Calculated properties

According to r²SCAN ΔSCF on r²SCAN+rVV10 geometries, a surface Hf atom (bonded to 4 O and 2 F, and to Cl of the adsorbate; 1.0 Å below the adsorbate-free surface's top heavy atom) beside intact adsorbed HfCl4 on fluorinated monoclinic HfO$_2$(001) surface with 7.6 bridging F atoms per nm² (coverage 0.95 × 10¹⁴ cm⁻²) (remark: its lab check passed, but had no case like this; one of several forms of this termination; the surface is metastable, as it has a lower form; its calibration, in a metal, may not carry over; less sure for a transition metal in a compound) has a core-level Hf 4f7/2 binding energy (from the vacuum level of the adsorbate-free surface, calibrated to one measured line) of 22.61 eV.
According to r²SCAN ΔSCF on r²SCAN+rVV10 geometries, a Hf atom (in C8H12HfNO2; bonded to N, 2 O and 5 C, and to O of the surface) of the adsorbed product of the step O-Hf(C5H5)(NMe2)2* + HCOOH → O-Hf(C5H5)(NMe2)(O2CH)* + HNMe2 (earlier: HfCp(NMe2)3 binds at O-H and loses NMe2 as HNMe2) on α-cristobalite SiO2(101) with 4.9 single silanols per nm² (coverage 0.61 per nm²) (remark: its lab check passed, but had no case like this; its calibration, in a metal, may not carry over; the product may have lower forms; less sure for a transition metal in a compound) has a core-level Hf 4f7/2 binding energy (from the vacuum level of the adsorbate-free surface, calibrated to one measured line) of 21.68 eV.
At the HSE06 ΔSCF on r²SCAN+rVV10 geometries level, a Hf atom (in Cl3Hf; bonded to 3 Cl, and to 2 F of the surface) of reacted HfCl4 (split into Cl3FHf (with F from the slab, on F) and Cl (on Si)) on Si(111), with one F on each top Si atom (coverage 0.87 per nm²) (remark: its lab check passed, but had no case like this; an idealized termination; its calibration, in a metal, may not carry over; other products may be lower; less sure for a transition metal in a compound) shows a core-level Hf 4f7/2 binding energy (from the vacuum level of the adsorbate-free surface, calibrated to one measured line) of 23.69 eV.
At the r²SCAN ΔSCF on r²SCAN+rVV10 geometries level, a Hf atom (bonded to 4 F, and to 3 O of the surface) of intact adsorbed HfF4 on hydroxyl-terminated α-Al$_2$O$_3$(0001) at a bridging OH coverage of 15.3 nm⁻² (coverage 0.73 × 10¹⁴ cm⁻²) (remark: its lab check passed, but had no case like this; its calibration, in a metal, may not carry over; less sure for a transition metal in a compound) shows a core-level Hf 4f7/2 binding energy (from the vacuum level of the adsorbate-free surface, calibrated to one measured line) of 20.85 eV.
According to PBEsol ΔSCF on r²SCAN+rVV10 geometries, a Hf atom (in H7HfIN3Si; bonded to 3 N, and to 4 N of the surface) of the adsorbed product of the step Hf-N-H* + SiH2I2 → Hf-N-SiH2I* + HI (earlier: HfCl4 binds at N-H and loses Cl as HCl, then NH3 replaces the grafted group's Cl with NH2, releasing HCl (three times)) on β-Si$_3$N$_4$(0001) slab terminated by 6.0 NH$_2$ and 6.0 NH per square nanometer of surface (coverage 0.67 × 10¹⁴ cm⁻²) (remark: its lab check passed, but had no case like this; its calibration, in a metal, may not carry over; the product may have lower forms; less sure for a transition metal in a compound) has a core-level Hf 4f7/2 binding energy (from the vacuum level of the adsorbate-free surface, calibrated to one measured line) of 19.00 eV.
According to r²SCAN ΔSCF on r²SCAN+rVV10 geometries, a Hf atom (in C11H13Hf; bonded to 11 C, and to O of the surface) of reacted HfCp2Me2 (split into C11H13Hf (on O) and CH3 (on Ru)) on O-precovered Ru(0001) (0.25 ML, hcp sites, 2×2) (coverage 0.99 × 10¹⁴ cm⁻²) (remark: its lab check passed, but had no case like this; its calibration, in a metal, may not carry over; other products may be lower; less sure for a transition metal in a compound) has a core-level Hf 4f7/2 binding energy (from the Fermi level, calibrated to one measured line) of 15.69 eV.
At the PBEsol ΔSCF on r²SCAN+rVV10 geometries level, a Hf atom (in Cl3Hf; bonded to 3 Cl, and to 2 O of the surface) of the adsorbed product of the step HfCl4 → HfCl3* + Cl* on bare (10$\bar{1}$0) facet of hexagonal wurtzite ZnO (coverage 0.75 × 10¹⁴ cm⁻²) (remark: its lab check passed, but had no case like this; its calibration, in a metal, may not carry over; the product may have lower forms; less sure, as electrons probably drifted into a level that the hole pulls down; less sure for a transition metal in a compound) shows a core-level Hf 4f7/2 binding energy (from the vacuum level of the adsorbate-free surface, calibrated to one measured line) of 22.20 eV.
At the r²SCAN ΔSCF on r²SCAN+rVV10 geometries level, a Hf atom (bonded to 4 Cl, and to 2 N of the surface) of intact adsorbed HfCl4 on clean AlN(10$\bar{1}$0) slab (coverage 1.08 × 10¹⁴ cm⁻²) (remark: its lab check passed, but had no case like this; its calibration, in a metal, may not carry over; less sure, as electrons probably drifted into a level that the hole pulls down; less sure for a transition metal in a compound) shows a core-level Hf 4f7/2 binding energy (from the vacuum level of the adsorbate-free surface, calibrated to one measured line) of 22.35 eV.